DFT results

At the HISS + one-dimensional multiphonon theory with HSE06 coupling level, interstitial H in zinc-blende SiGe [F-43m] (an ordered alloy, net spin 1 μB at charge 0 and 0 μB at charge -1) (remark: one charge is never the lowest (negative U); from an extrapolated curve; other routes probably dominate; such values missed their lab check badly, and real capture can be far faster) shows an electron-capture cross section of the 0 charge state at 300 K, direct multiphonon process of 2.2e-19 cm².
According to B2GP-PLYP-D3(BJ)//ωB97X-D3(BJ), the gas-phase dissociation YCp3 → YCp2 + Cp (remark: not checked against measurements) has a 0 K bond dissociation energy of 4.24 eV.
At the ωB97M(2) with measured sublimation enthalpies and rev-vdW-DF2's formation energy of the solid level, the reaction Rh(acac)(CO)2(g) + Al(C2H5)3(g) → RhAl(s) + CH3CCC(CH3)O(g) + CH3CHO(g) + 2 C2H4(g) + 2 CO(g) + 2 H2(g) (acac: acetylacetonate) (remark: the same calculation in ωB97M-V missed its lab check) shows a heat of reaction at 298 K (ΔH) of 3.02 eV.
At the DFT-HSE06 level, substitutional As on the Hf site in monoclinic HfO2 (charge -2, spin 1/2, about C1 symmetry, nucleus: O with 3 Hf at 2.04 to 2.14 Å, 2.86 Å from the atom with the most spin) (remark: this charge is never the stable one) shows an oxygen-17 hyperfine interaction tensor eigenvalue closest to zero of -12.0 MHz, a ¹⁷O principal hyperfine coupling constant (middle by magnitude) of -12.1 MHz, a ¹⁷O principal hyperfine coupling constant (largest in magnitude) of -16.3 MHz and a core spin-polarisation contribution to A_iso(¹⁷O) of 0.76 MHz.
At the r2SCAN-D4//PBE0-D3(BJ) level, the gas-phase reaction SiCl3OCH(CH3)2 → CH3CHCH2 + SiCl3OH (remark: not checked against measurements) shows a heat of reaction, ΔH, at 298 K of 71.5 kJ mol⁻¹.
At the B3LYP-D4/C-PCM level, the second transition structure in the reaction where H3PO4 cleaves the Si–N bond of Si(NH2)2(OH)–NHSiH3 (a molecular model of silicon nitride) in water (3 further explicit waters, etchant at 1 mol/L, associative path; at this point: H transfer) shows a Si–N_LG distance (LG: leaving group) of 1.809 Å and a magnitude of the imaginary wavenumber of 873 cm⁻¹.
According to r2SCAN molecular dynamics, the recoil ejection of Al from the surface of bare α-Al2O3(0001) (one trajectory with 16.96 eV imparted along the outward normal to the topmost atom, Al, held to the surface by 3 Al-O bonds, 1.37 nm² surface cell at 0 K) has an E⊥(Al) at t = 4.94 fs of 15.75 eV, an E⊥(Al) at t = 10.31 fs of 11.73 eV, an E⊥(Al) at t = 15.52 fs of 8.61 eV, an E⊥(Al) at t = 23.02 fs of 6.09 eV, an E⊥(Al) at t = 31.72 fs of 4.49 eV and an E⊥(Al) at t = 40.14 fs of 3.36 eV.
At the ωB97M-V/SMD//B3LYP-D4 level, the first transition state in the aqueous cleavage of the Si-H bond of Si(GeH3)(OH)2-H (a cluster model of SiGe) by water (3 further explicit waters, in pure water, associative path; at this point: Si-O forms and 2 H transfers) shows a Si–H(leaving group) Wiberg bond index of 0.82, a q_IAO(central Si) of 1.36 e, a charge of the departing H atom in the intrinsic atomic orbital basis of -0.23 e and a Wiberg bond index of the forming Si–O bond of 0.51.
According to HSE06-D3(BJ)//r2SCAN+rVV10, the reaction N-[C6H12BO2]* + MoO2Cl2 → N-MoOCl2(O[C6H12BO2])* at a full inhibitor layer of pinacolborane (bound by HBpin + H* → BC6H12O2* + H2; 1.7 per nm²) on amorphous Si3N4 with 4.3 NH2 and 4.3 NH per nm² (1.16 nm² cell) (remark: not checked against measurements; its edge-sharing tetrahedra may be unusually reactive; one patch of a glass that a learned potential made; the slab has a lower form) has a ΔETS (vs. separated reactants) of 0.57 eV, an activation energy Ea referenced to the adsorbed state of 1.65 eV and a reaction energy from the separated reactants to the adsorbed products of -0.70 eV.
At the transition-state theory on ωB97M(2)//PBE0-D3(BJ) level, the gas-phase reaction TiCp2(OtBu)2 → TiCp2(OH)(OtBu) + Me2C=CH2 (remark: not checked against measurements) shows a log10 k_uni (s⁻¹) in the high-pressure limit at 200 °C of -11.9, a log10 k_uni (s⁻¹) in the high-pressure limit at 300 °C of -7.4 and a log10 k_uni (s⁻¹) in the high-pressure limit at 400 °C of -4.2.
According to r2SCAN+rVV10, (Zn, Ti)-codoped w-AlN with Zn on 8.33% and Ti on 8.33% of cation sites ((0001) film, biaxial strain ε = -1%, one quasi-random cation arrangement in an Al40Zn4Ti4N48 cell) has a mass density ρ of 3.635 g/cm3, an effective polar phonon frequency perpendicular to the c axis of 658 cm⁻¹ and an effective polar phonon frequency along c of 573 cm⁻¹.
According to PBEsol on HSE06 geometries, an O vacancy (charge 0; 4.2 Å into the amorphous Al2O3 from the interface; nearest its centre are Al at 1.5 Å, Al at 1.7 Å and Al at 2.3 Å) in a stack of a-Al2O3 on a-In3GaZn2O8 (remark: atoms' shifts narrowly missed their lab check; one small model of the interface) has a defect-induced initial-state Al 2p CLS of a single atom at 1.5 Å from the centre of the defect of 0.08 eV, a defect-induced initial-state Al 2p CLS of a single atom at 1.7 Å from the centre of the defect of 0.27 eV, a defect-induced initial-state Al 2p CLS of a single atom at 2.3 Å from the centre of the defect of -0.08 eV, a defect-induced initial-state O 1s CLS of a single atom at 2.3 Å from the centre of the defect of 0.23 eV, a defect-induced ΔEB(O 1s) (initial state, one atom 2.6 Å from the defect center, 3rd highest of 3 distinct values there) of -0.64 eV and a defect-induced initial-state O 1s binding-energy shift for one atom 2.6 Å from the defect center (2nd highest value among 3 site types at that distance) of 0.13 eV.
According to HSE06 on r2SCAN+rVV10 geometries, polar orthorhombic (Pca21) Hf0.5Zr0.5O2 with Sc on 6.25% of the cation sites and compensating vacancies on 1.56% of the O sites ((001) film at +1% biaxial strain, one quasi-random Hf15Zr15Sc2O63 cell, uniform polarization reversal with the polar and spacer layers swapping roles) has a calculated bandgap energy (at the transition state) of 5.07 eV.
According to DFT-r2SCAN, an O atom (bonded to 2 In and 1 Ga; 2.59 Å from the defect) at interstitial H (charge -1; as a hydroxyl; nearest metals Zn at 2.6 Å, In at 2.7 Å, In at 2.7 Å, In at 2.8 Å and Zn at 3.0 Å) in amorphous In-Ga-Zn oxide (In:Ga:Zn = 2:1:2) (remark: such values missed their lab check; a learned potential made the glass; metals trap two of the electrons, and in HSE06 such forms are almost never as stable as charge +1; includes a lasting rearrangement of the glass) has a ¹⁷O NMR quadrupolar coupling parameter C_Q of 5.20 MHz and an EFG asymmetry parameter η of 0.51.
At the HSE06 (partly with r2SCAN force constants) + T-matrix and Boltzmann transport level, a substitutional I dopant in cubic diamond (C) (q = +1, n_def = 1 × 10²⁰ cm⁻³, no scattering by free carriers) (remark: the same calculation in r2SCAN missed its lab check on dopants that give free carriers; from a small supercell, whose images affect the defect strongly; the force constants are rough) shows a lattice thermal conductivity (T = 300 K, boundary mean free path Λb = 20 nm) of 58.2 W/(m K), a lattice thermal conductivity (T = 300 K, boundary mean free path Λb = 100 nm) of 138 W/(m K) and a lattice thermal conductivity (T = 300 K, boundary mean free path Λb = 1000 nm) of 219 W/(m K).
At the r2SCAN+rVV10 level, wurtzite GaN with 8.33% Lu on the cation sublattice ((0001) monodomain film, in-plane biaxial strain +1%, a single quasi-random Ga44Lu4N48 configuration) (remark: not checked against measurements) shows a piezoelectric constant e33 of 1.22 C/m², a piezoelectric constant e31 of -0.41 C/m², a piezoelectric constant e15 of -0.24 C/m² and an e31,f of -0.80 C/m².
According to ωB97M-V//ωB97X-D3(BJ), gaseous RuI2(CO)4 (name: tetracarbonyldiiodoruthenium) has an I 5p component of the MO emptied upon vertical ionization of 96 % and a root-mean-square orbital radius r_rms of the electron removed by vertical ionization of 2.1 Å.
At the transition-state theory on rev-vdW-DF2//r2SCAN+rVV10 level, the reaction O-SiMe2(NMe2)* + H2 → O-SiHMe2* + HNMe2 (co-reactant's ligand exchange; following O-H* + SiMe2(NMe2)2 → O-SiMe2(NMe2)* + HNMe2; the grafted Si is bonded to one O of the surface) on α-cristobalite SiO2(101) with 4.9 single silanols per nm² (1.63 nm² cell) (remark: r2SCAN+rVV10 missed its lab check on barriers) shows a log10 r (r in s⁻¹ per free site), from the gas phase at 1 Torr and 100 °C of -24.1, a log10 r (r in s⁻¹ per free site), from the gas phase at 1 Torr and 200 °C of -18.3, a log10 r (r in s⁻¹ per free site), from the gas phase at 1 Torr and 300 °C of -14.5 and a log10 r (r in s⁻¹ per free site), from the gas phase at 1 Torr and 400 °C of -11.8.
At the HSE06 on r2SCAN+rVV10 geometries level, polar orthorhombic Hf0.25Zr0.75O2 (S.G. 29, Pca21), 4.69% O site vacancies, uncompensated (stress-free, single Zr24Hf8O61 special quasirandom structure, lowest-barrier path found without constraints for polarization reversal in 32 formula units) (remark: the saddle is unconfirmed) shows a calculated bandgap energy (at the transition state) of 1.90 eV.
At the HSE06 on r2SCAN geometries level, an O atom (neighbours Ga at 1.82 Å (which has 4 O), In at 2.11 Å (5 O), In at 2.14 Å (4 O); 3.98 Å from the defect) at an O vacancy holding one H (charge 0; as H on metal; the missing O was bonded to 1 In, 1 Ga and 1 Zn; nearest metals Ga at 1.8 Å, In at 2.1 Å, Zn at 2.5 Å, Ga at 2.9 Å and Zn at 3.1 Å) in In-Ga-Zn oxide (amorphous, 1:2:1 metal atomic ratio) (remark: not checked against measurements; a learned potential made the glass; it may ionize in a larger cell; this form is never the stable one in HSE06) shows an isotropic ¹⁷O hyperfine constant a_iso of -111 MHz, an oxygen-17 principal hyperfine parameter A of smallest magnitude of -102 MHz, an intermediate-magnitude ¹⁷O A-tensor principal component of -103 MHz and a principal ¹⁷O hyperfine coupling constant of largest magnitude of -129 MHz.
According to ωB97M-V//ωB97X-D3(BJ), gaseous RuMe(CO)2 (name: dicarbonyl(methyl)ruthenium) has a Ru(4d) character of the attached electron's orbital at the anion's equilibrium geometry of 74 %, a Ru(5s) character of the attached electron's orbital at the anion's equilibrium geometry of 20 %, a C(2p) character of the attached electron's orbital at the anion's equilibrium geometry of 4 % and an excess-electron orbital RMS radius (optimised anion) of 1.4 Å.
At the transition-state theory on rev-vdW-DF2 on r2SCAN+rVV10 geometries level, one H2 molecule in hydrogenated amorphous silicon nitride (a-SiN:H, 20 at.% H, Si44N62H26 supercell) (remark: not checked against measurements; the glass is a bond-switching model; uncertain by an order of magnitude or more; a real film may be far more permeable) shows a median log10 gas permeability over 5 cells (mol·m⁻¹·s⁻¹·Pa⁻¹, dilute limit, 25 °C) of -31.3, a median log10 gas permeability over 5 cells (mol·m⁻¹·s⁻¹·Pa⁻¹, dilute limit, 200 °C) of -24.8 and a median log10 gas permeability over 5 cells (mol·m⁻¹·s⁻¹·Pa⁻¹, dilute limit, 400 °C) of -21.4.
At the rev-vdW-DF2//r2SCAN+rVV10 level, the etch step (*NH)2(*O)Si(OH) + HCl(g) → (*NH)(*O)SiCl(OH) + *NH2 (HCl breaking the Si-N back bond) on a-Si2N2O (1.7 NH2 nm⁻², 3.4 OH nm⁻², 3.4 NH nm⁻²) (Si site, starting coordination 2 O (1.62, 1.66 Å) + 2 N (1.70, 1.73 Å), rupture of the 1.73 Å bond, lateral cell area 1.18 nm²) (remark: r2SCAN+rVV10 missed its lab check on barriers; a higher saddle may lie on the way; its edge-sharing tetrahedra may be unusually reactive; one patch of a glass that a learned potential made; one site of one small amorphous model; the saddle covers only a later part of the step; the surface is metastable, as it has a lower form) shows a transition state energy ETS referenced to the free reactants of 0.04 eV.
According to r2SCAN-D4//ωB97X-D3(BJ), the gas-phase ion-pair formation e⁻ + TiH3Cl → TiH3⁺ (rearranged) + Cl⁻ + e⁻ (remark: not checked against measurements) has a thermodynamic threshold (T = 0 K) of 8.32 eV.